We ran PBEsol on the (010) facet of monoclinic Sr₂ScZrO₆ (space group P2₁/c) (11.6 Å thick) and found that its WF is 6.4 eV.

When the (100) facet of tetragonal Ag₂TeI₄ (space group I4/m) (4.0 Å thick) is calculated with N12-SX, the WF is 5.7 eV.